Calculated properties

According to DFT-r2SCAN, Pt₂NiCuAl₆ (0 1 0) (Cm, no. 8) (slab thickness = 4.1 Å) has a specific surface energy of 1.57 J/m². At the HSE12s level, a 2D form of SnZnSSe (remark: doubtful) shows a valence band maximum below the vacuum level of 6.19 eV.